GaTeCl (Cmc21) / r2SCAN+rVV10 / E_form: -0.88 eV per atom
full-Heusler Ru2VSi / PBEsol / E_form: -0.59 eV per atom
Cs2(NO2)Cl (Amm2) / HSE06+D3 / E_form: -1.41 eV per atom
CsGeH3 (Cm) / r²SCAN / E_form: -0.20 eV per atom
CaMgSn2P4 (I-4) / r²SCAN / E_form: -0.47 eV per atom
Pa2CN (P4/mmm) / r²SCAN / E_form: -1.20 eV per atom
Hf2PdSb3 (P-4m2) / r²SCAN / E_form: -0.54 eV per atom
Y2ONCl (P3m1) / r2SCAN+D4 / E_form: -2.86 eV per atom